DFT results

compound & symmetry & method & calculated band gap (including any spin-orbit correction) minus the self-trapped hole level depth [eV] \\
\hline
GaMg$_{2}$PN$_{4}$ & Pmn2$_{1}$ & derived from HSE06, and from the study of self-trapping (r2SCAN, with the carrier's self-interaction removed), with any spin-orbit correction & 3.30 \\